Simulation summary

r²SCAN predicts that the fluorine–oxygen-vacancy complex in the vicinity of the Si(001)–Si₄O₅N₂ interface (distance from interface 1 into the amorphous Si₄O₅N₂: 0.6 Å) (remark: one site in one model; shallow levels aren't counted) has a stable defect charge at E_F − E_V = 0, with E_V that of Si of 1 e and a thermodynamically stable charge state for E_F at the Si CBM of -1 e. TASK predicts that a Si dangling bond (backed by three Si) with B in place of the Si near the interface of nitrided SiO2 on Si(001) (d_int = 1.4 Å (in Si, from interface #1)) (remark: one site in one model; shallow levels aren't counted) has a stable defect charge at E_F − E_V = 0, with E_V that of Si of 0.00 e and a thermodynamically stable charge state for E_F at the Si CBM of -1 e.